Calculated properties

Q: What does r²SCAN give for Zn₃AgO₄ (No. 136)?
A: The formation energy from the elements is -1.17 eV/atom.

Q: What does r2SCAN+rVV10 give for CuC5 (Cmcm)?
A: The formation energy from the elements is 0.35 eV/atom.

Task: estimate the r²SCAN result for Cr₆C (No. 123).
Answer: formation energy from the elements 0.03 eV/atom

Q: What does r²SCAN give for Co₂MnAs (No. 119)?
A: The formation energy from the elements is -0.06 eV/atom.

Q: What does r2SCAN+rVV10 give for Zn₂RuRe₂P₃ (No. 8)?
A: The formation energy from the elements is -0.31 eV/atom.

Q: What does r2SCAN+rVV10 give for In₂WO₇ (No. 33)?
A: The formation energy from the elements is -1.75 eV/atom.

Task: estimate the r²SCAN result for Y₂Be₂B₂O₁₀H₄ (No. 4).
Answer: formation energy from the elements -2.56 eV/atom

Q: What does r²SCAN give for La₂Ca₃N₄ (No. 8)?
A: The formation energy from the elements is -1.15 eV/atom.

Q: What does r²SCAN give for NiS2 (Pnnm)?
A: The formation energy from the elements is -0.42 eV/atom.
When NiS2 (Pa-3) is measured, the formation enthalpy is -130 kJ/mol, or -0.46 eV/atom.

Task: estimate the r²SCAN result for Ba₅CAs₂ (No. 122).
Answer: formation energy from the elements -0.83 eV/atom

Task: estimate the r²SCAN result for PrSrBaSbO₆ (No. 216).
Answer: formation energy from the elements -2.78 eV/atom

Task: estimate the r2SCAN+rVV10 result for NbAsO₃ (No. 4).
Answer: formation energy from the elements -2.15 eV/atom

Q: What does r2SCAN+rVV10 give for NiCu2GeP4 (P21)?
A: The formation energy from the elements is -0.18 eV/atom.

Q: What does HSE give for ZnNi3O4 (Pm-3m)?
A: The formation energy from the elements is -1.46 eV/atom.

Q: What does r2SCAN+U give for MoFeLi₂O₄ (No. 119)?
A: The formation energy from the elements is -1.99 eV/atom.

Q: What does r2SCAN+rVV10 give for La2CoTiS5 (Pnma)?
A: The formation energy from the elements is -1.86 eV/atom.